Calculated properties

compound, case, method, remark, "EB(C 1s) (adsorbate-free surface E_vac = 0, calibrated to one experimental line) [eV]"
"hydroxylated monoclinic ZrO2(-111), with 4.5 bridging OH per nm²", "C atom (bonded to 3 C and Ru; one of 2 alike) of intact adsorbed Ru(EtCp)2, coverage 0.75 per nm²", HSE06 ΔSCF on r²SCAN+rVV10 geometries, "its lab check passed, but had no case like this", 289.69